Formula, System, Functional, Remark, Adsorbate binding energy E_b (more negative = stronger binding) [eV]
"OH adsorbed on hydroxylated tetragonal SrTiO3(001), SrO-ended, with 3.3 OH that bridge two Sr and 3.3 lattice OH per nm²", "non-dissociative adsorption, θ = 0.83 nm⁻²", rev-vdW-DF2//r2SCAN+rVV10, "not checked against measurements; the real surface's reconstruction is left out; the surface is metastable, as it has a lower form", -1.67